Simulation summary

When a two-dimensional (2D) nanosheet of SnGeSe₂ is calculated with DFT (PBE) (remark: doubtful), the ionization potential is 4.74 eV.
We ran PBE+D3(BJ) on a two-dimensional (2D) nanosheet of In₈Te₂Se₅S and found that its ionization potential is 5.78 eV.
When a two-dimensional (2D) nanosheet of Mo₂SeTe₃ (+1% uniaxial strain along a shortest lattice vector) is calculated with WC (remark: doubtful), the ionization potential is 5.14 eV.
When a sheet of PbCl2 is calculated with DFT (PBE), the ionization potential is 7.46 eV.
We ran DFT (PBEsol) on a two-dimensional (2D) nanosheet of NbScN₂Br₂ (remark: doubtful) and found that its ionization potential is 6.89 eV.
When a two-dimensional (2D) nanosheet of Sc₂SnSe₂Te₂ is calculated with DFT-LDA (remark: doubtful), the ionization potential is 5.32 eV.
When a sheet of Sn5S9Se is calculated with r2SCAN meta-GGA (remark: doubtful), the ionization potential is 6.67 eV.
When a two-dimensional (2D) nanosheet of SnSiS₂Se₂ is calculated with r2SCAN meta-GGA (remark: doubtful), the ionization potential is 6.30 eV.
When a two-dimensional (2D) nanosheet of Hg₃AsSe₄I (+0.5% biaxial strain in its plane) is calculated with HSE06@PBE (remark: doubtful), the ionization potential is 6.24 eV.
We ran DFT (PBE) on a two-dimensional (2D) nanosheet of HgMgBr₄ and found that its ionization potential is 6.87 eV.
When a sheet of WMoS2Se2 (+3.2% biaxial strain in its plane) is calculated with HSE06 hybrid DFT (remark: doubtful), the ionization potential is 5.69 eV.
When a sheet of GeSnS2Se2 is calculated with DFT-LDA, the ionization potential is 6.16 eV.
We ran PW91 on a two-dimensional (2D) nanosheet of TiPbCl₃I₃ (+0.8% biaxial strain in its plane) (remark: doubtful) and found that its ionization potential is 6.14 eV.
We ran LAK on a two-dimensional (2D) nanosheet of SnPbO₂ (+1% biaxial strain in its plane) (remark: doubtful) and found that its ionization potential is 5.90 eV.
When a two-dimensional (2D) nanosheet of SnHfSeS₃ (+0.8% uniaxial strain in its plane, at right angles to a shortest lattice vector) is calculated with HSE06 hybrid DFT, the ionization potential is 7.03 eV.
When a two-dimensional (2D) nanosheet of In₆TeS₅ (-1.5% uniaxial strain along a shortest lattice vector) is calculated with r2SCAN+rVV10 (remark: doubtful), the ionization potential is 6.61 eV.
When a two-dimensional (2D) nanosheet of Al₆Se₅S is calculated with DFT (PBEsol), the ionization potential is 5.94 eV.
We ran DFT-LDA on a two-dimensional (2D) nanosheet of W₃SnSe₆Te₂ (remark: doubtful) and found that its ionization potential is 4.67 eV.
When a two-dimensional (2D) nanosheet of W₃MoS₂Se₆ is calculated with PW91 (remark: doubtful), the ionization potential is 5.48 eV.
When a two-dimensional (2D) nanosheet of In₄TeS₃ is calculated with DFT (PBE) (remark: doubtful), the ionization potential is 5.60 eV.
We ran HSE06@PBE on a two-dimensional (2D) nanosheet of GaIn₅Se₆ (+2.4% biaxial strain in its plane) and found that its ionization potential is 6.28 eV.
When a two-dimensional (2D) nanosheet of MoWTe₄ is calculated with DFT (PBEsol), the ionization potential is 4.84 eV.
We ran DFT (PBE) on a two-dimensional (2D) nanosheet of PtO₂ and found that its ionization potential is 7.21 eV.
We ran DFT (PBE) on a two-dimensional (2D) nanosheet of SnS₂ and found that its ionization potential is 6.81 eV.